| Crystal | Space group | System | Theory | Computed band gap [eV] | measured |
|---|---|---|---|---|---|
| rutile tin(IV) oxide | P4₂/mnm | +1.5% (100) biaxial strain, out-of-plane dimension fixed | SCAN | 1.32 | SnO2 (P42/mnm): band gap 3.5 eV (n-type electrode) |